formula & space group & case & method & remark & result \\
\hline
ZrO2 with the monoclinic P21/c structure and 6.25% cationic substitution by Ti & - & clamped to the polar phase's (111) plane at -2% biaxial strain, in its own lowest orientation, one quasi-random Zr30Ti2O64 cell & GGA-PBEsol & not checked against measurements; the monoclinic phase is strongly distorted & average clamped static dielectric constant 24.2; static permittivity normal to the film at fixed strain, with its long axis at about 55° to the film's normal, its twofold axis at about 55° to the film's normal and the normal within its acute angle 22.3; average ion-clamped dielectric constant ε∞ 5.39; minimum principal value of the static relative permittivity tensor at fixed strain 17.9; middle eigenvalue of the static dielectric tensor at fixed strain 23.8; ε_max^S (static, largest principal value) 31.0 \\
TaN & P-6m2 & Si randomly substituted for Ta, 5.9 per 100 lattice sites, or 12% of the Ta sites & GGA-PBEsol & - & smallest nearest-neighbour separation between silicon atoms 2.15 Å; d_min(Si–Ta) 2.40 Å; d_min(Si–N) 1.75 Å; smallest nearest-neighbour separation between tantalum atoms 2.78 Å; d_min(Ta–N) 2.04 Å; smallest nearest-neighbour separation between nitrogen atoms 2.44 Å \\
In-Ga-O in the amorphous phase (In:Ga at. ratio 1:1) & - & Ga atom (neighbours O at 1.86, 1.88 and 1.90 Å; nearest metal Ga at 3.11 Å; 1.95 Å from the defect) with the most spin in its sphere at an O vacancy (charge +1; the missing O was bonded to 3 Ga; nearest metals Ga at 1.8 Å, Ga at 2.0 Å, Ga at 2.5 Å, In at 3.4 Å and Ga at 3.9 Å) & LAK on r2SCAN geometries & not checked against measurements; a learned potential made the glass; it may ionize in a larger cell; the isotropic part lacks core polarization; this form is never the stable one in HSE06 & isotropic average Tr(A)/3 of the ⁶⁹Ga hyperfine tensor 3179 MHz; principal value of A(⁶⁹Ga) with the smallest magnitude 3108 MHz; intermediate-magnitude ⁶⁹Ga A-tensor principal component 3109 MHz; ⁶⁹Ga hyperfine coupling Azz (largest-magnitude principal value) 3319 MHz \\
an extra Ru atom in amorphous SiO2 with one OH group to six Si & - & charge -1, mean over cells' lowest sites & r²SCAN & this method missed its lab check; the glass is a bond-switching model & nearest-neighbor distance of Ru 1.56 Å \\
thermal ALD of CuAl2 on Al-terminated θ-CuAl2(001) from [CuI]3, then Al(CH3CH(CH2)CH3)3 & - & doses: 10 Pa for 2 s then 100 Pa for 10 s, with 5 s purges & a mean-field microkinetic model on RPBE//rev-vdW-DF2 (worse than guessing on published processes) & this model missed its lab check; growth from the precursor alone may be false; saturation is unsure, as dense layers rebuild the surface; unlimited, CVD-like growth from an endless supply of gas, off the film's composition & net growth per cycle (GPC) of Al at 300 °C 0.00 atoms/nm²; net growth per cycle (GPC) of Cu at 300 °C 1.6 atoms/nm²; net growth per cycle (GPC) of Al at 400 °C 0.00 atoms/nm²; net growth per cycle (GPC) of Cu at 400 °C 17 atoms/nm² \\
ligand-exchange reaction SiCl(CH3)3(g) + SiH3N(CH3)2(g) → Si(CH3)3(N(CH3)2)(g) + SiH3Cl(g) & - & - & ωB97X-D3(BJ) & - & interatomic distance R(Si-N) of the newly created bond in the first product 1.74 Å; BO_Mayer(Si–N) of the new bond in product 1 1.07; Hirshfeld charge of Si in the first product 0.41 e; Si–Cl internuclear separation for the new bond in the second-listed product 2.05 Å; Mayer bond order between the newly bonded Si and Cl atoms in the second product 1.13; q_Hirshfeld(Si) in product 2 0.34 e \\
[Ge(H2SiO4)(OH)4]²⁻(aq) & - & trigonal bipyramidal, singlet, ligand bound by 1 O, protonated at O ×2; ligand, in any protonation state: silicate & B3LYP-D4/C-PCM with no outer waters & - & Ge–O(ligand) bond length 1.902 Å; length of the shortest Ge–OH bond 1.822 Å; longest Ge–OH bond 1.887 Å \\
(100) face of MgO with no preadsorbed species & - & etch step SOCl2(g) → Cl (on 1 Mg) + SOCl (on 2 Mg and 1 O) (SOCl2 breaking its S-Cl bond), 1.41 nm² cell & RPBE//r2SCAN+rVV10 & not checked against measurements & ΔE_ads prior to reaction (< 0 when bound) 0.14 eV; ΔE_rxn from isolated reactants to product -0.32 eV \\
Hf & P63/mmc & (0001) intrinsic stacking fault of type I2 with an B interstitial & r²SCAN & - & nearest-neighbor distance of B at the most stable fault site 2.335 Å; dNN(B) far from the fault 2.3 Å; relaxation volume Ω_rel in the bulk-like region distant from the fault 10.5 Å³ \\
interstitial P atom beneath the CoSi2(111) surface with Si termination & - & 2.0 P atoms/nm², most stable site up to 2.58 Å deep & rev-vdW-DF2 & metastable, as a structure with a displaced host atom lies over 1 eV lower & P vibrational frequency (lowest of three modes, frozen lattice) 311 1/cm; P vib. freq. (fixed host, 2nd highest of 3 modes) 329 1/cm; wavenumber ν̃ of the highest of three localised phosphorus vibrations in a static lattice 341 1/cm \\
reaction SiN(CH3)2* + H* → HN(CH3)2* + Si* on Si-terminated tetragonal WSi2(112) & - & - & r2SCAN+rVV10//rev-vdW-DF2 & not checked against measurements & reaction energy E_rxn, non-interacting separate adsorbates 0.01 eV \\
F2(ads) on a-Al2O3, OH site density 7.2 /nm² & - & coverage 0.90 per nm², intact & r2SCAN+rVV10 & not checked against measurements; one small patch, and a learned potential made the glass; the surface is metastable, as it has a lower form; at best metastable, as a reacted form is lower in r2SCAN+rVV10 & E_slab+ads − E_slab − E_ads,free -0.62 eV \\
unsupported 8-cation-layer (011) slab cleaved from ferroelectric o-ZrO2 (Pca21) & - & polar axis c, at +3% biaxial strain, with 1 × (OH⁻ added on the positive face and H⁺ added on the negative face) per 40 Å² cell & r2SCAN+rVV10 & not checked against measurements; includes the effect of the field from its faces' net charge & half the slab's total excess 2D stress along the 5.43 Å lattice vector (tensile positive) -0.09 N/m; excess in-plane normal force per unit width per face perpendicular to the 5.43 Å cell edge (positive in tension) 3.25 N/m; magnitude of the excess shear stress per face along the 5.43 Å cell edge 0.13 N/m \\
gas-phase dissociative ionization e⁻ + 4-CF3C6H4NH2 → C7H4F3⁺ (SMILES FC(F)(F)c1cc[c]cc1) + NH2 + 2 e⁻ & - & parent molecule: 4-(trifluoromethyl)aniline & ωB97M-V//ωB97X-D3(BJ) & - & thermodynamic threshold energy at 0 K 13.12 eV \\
Si(100)-(2×1), with one H on each dimer atom & - & etch step (*Si)2(*SiH)SiF + HF(g) + H2O(g) → (*Si)(*SiH)SiF2 + *SiH + H2O(g) (HF breaking the Si-Si back bond, with H2O as the proton's relay; biaxially strained by -2%), 1.14 nm² cell & RPBE//r2SCAN+rVV10 & r2SCAN+rVV10 missed its lab check on barriers; a higher saddle may lie on the way; the saddle covers only a later part of the step & activation barrier relative to the adsorbed reactants 1.60 eV; transition-state energy relative to the separated reactants 1.37 eV \\
H⁺ release from aqueous [Cr(OH)2(H2O)4]⁺ to form dissolved [Cr(OH)3(H2O)3] & - & - & ωB97M-V/C-PCM//B3LYP-D4 with no outer waters and a literature proton hydration energy & the same calculation in ωB97M-V/SMD missed its lab check & negative base-10 logarithm of the acid dissociation constant at 25 °C 5.7 \\